Computed values

compound, functional, new In–Si bond length in the first product [Å], Mayer bond index for the In-Si bond formed in the first product, first product's Hirshfeld charge on indium [e], r(H–F) for the bond formed in the second product [Å], Mayer bond order (MBO) of the newly formed H–F bond in the second product
gas-phase conversion of InF3 to In(SiHCl2)F2 via silylation by SiH2Cl2 with release of HF, ωB97X-D3(BJ), 2.51, 0.89, 0.68, 0.93, 0.97